Computed values

At the TASK level, H interstitial defect in the vicinity of the orthorhombic Hf0.5Zr0.5O2(100)/a-Al2O3 interface (0.2 Å into orthorhombic Hf0.5Zr0.5O2 from interface 2, bonded to 1 O in charge state +1 and to 1 Al in charge state -1) (remark: one site in one model; a metastable level in HSE06; the H stays a proton, with its electrons on the stack's own atoms; the same calculation in HSE06 missed its lab check) shows a transition level above valence band of orthorhombic Hf0.5Zr0.5O2 (+1/0) of 4.72 eV. According to HISS, an O vacancy with 2 N in place of 2 O beside it near the interface of orthorhombic Hf0.5Zr0.5O2(100) on amorphous SiO2 (d = 0.7 Å from interface 1, in the o-Hf0.5Zr0.5O2 region) (remark: one site in one model; involves a charge at which two N have bonded as N2 or its anion; the defect moves or rebonds away from this site; includes a wider rearrangement of the stack; the same calculation in HSE06 missed its lab check) has a transition level above valence band of orthorhombic Hf0.5Zr0.5O2 (+4/+3) of 2.96 eV and a transition level above valence band of orthorhombic Hf0.5Zr0.5O2 (+3/0) of 3.99 eV.